- gas-phase dissociative ionization e⁻ + ZnMe(NiPr2) → Zn(NiPr2) + CH3⁺ + 2 e⁻: B2GP-PLYP-D3(BJ)//ωB97X-D3(BJ) (remark: not checked against measurements) minimum energy thermochemically required for the reaction at 0 K 12.98 eV
- pseudomorphic Mo on Au(111): r2SCAN+rVV10 (remark: this method missed its lab check on wetting) differential formation energy per atom of monolayer 1, unstrained bulk metal reference (wetting if negative) 1.64 eV, formation energy per atom of monolayer 2 relative to the unstrained bulk metal -0.21 eV, formation energy per atom of monolayer 3 relative to the unstrained bulk metal 0.47 eV, excess surface energy of the monolayer-covered substrate over the bare substrate, bulk-metal reference 3.61 J m⁻², cohesive energy per atom of the first monolayer on the substrate, including film–substrate bonding, vs. free atoms (positive = bound) 4.35 eV, burial energy per atom of the first monolayer, below the substrate's top layer -0.79 eV
- GaN(000-1):H, reaction SiH4(g) + H* → SiH3* + H2(g) (exchange with a surface group; the molecule's H atom bonds to the surface group's H atom, and the rest of the molecule stays on the surface) at a surface N atom, θ_H = 0.75 ML, cell area 1.05 nm²: ωB97M-V//r2SCAN+rVV10 (remark: not checked against measurements) energy of adsorption before reaction, with negative values for bound states -0.47 eV, reaction energy with both reactants and products at infinite separation -0.31 eV, energy of reaction from isolated reactants to adsorbed products, before any product desorbs -0.43 eV, desorption energy of the volatile product 0.12 eV
- aluminum antimonide, W_{i} center: r2SCAN+rVV10 with HSE06 band edges (remark: a lower state may be missing; spin-orbit coupling matters here, and is left out; less sure for a partly filled d or f shell) transition level ε(1+/0) measured from the VBM 0.64 eV, transition level ε(1+/0) measured down from the CBM 1.12 eV